When thermal atomic layer deposition of Ru on Ru(0001) from RuOF4 and HCOOH, with RuOF4 dosed first (doses: 10 Pa for 2 s then 100 Pa for 10 s, with 5 s purges) is calculated with a mean-field microkinetic model on optB88-vdW//rev-vdW-DF2 (worse than guessing on published processes) (remark: this model missed its lab check; self-limited growth), the net Ru loading per cycle at T = 400 °C is 0.80 atoms/nm².